Simulation summary

orthorhombic HfNO3Ta (011) surface [Amm2] / r2SCAN meta-GGA / surface energy γ 1.46 J/m²
monoclinic AlIr2Sb3Te2 (100) surface [Pc] / r2SCAN meta-GGA (remark: may be polar) / surface energy γ 0.80 J/m²
monoclinic Bi2Br5Cl (010) surface [Pm] / r²SCAN+rVV10 / surface energy γ 0.21 J/m²
half-Heusler AuMgSn (100) surface / r2SCAN meta-GGA / surface energy γ 0.99 J/m²
rhombohedral Pd3Te4 (0001) surface [R-3m] / r²SCAN+rVV10 / surface energy γ 0.36 J/m²
Zr6ON2 [Pnnm], (013) surface / r2SCAN meta-GGA / surface energy γ 2.45 J/m²
orthorhombic Bi2S2Se (301) surface [Pnma] / r²SCAN+rVV10 / surface energy γ 0.33 J/m²
orthorhombic Bi2CaH2Mn2Sr (001) surface [Pmma] / r2SCAN meta-GGA (remark: may be polar) / surface energy γ 1.06 J/m²